First-principles data

Na2PbSn intermetallic in P63/mmc | PET-OMat-S (machine-learned potential) | V/N: 31 Å³ per atom
Mo3ReS8 in Imm2, +1% biaxial strain in the (010) plane | rev-vdW-DF2 | V/N: 18 Å³ per atom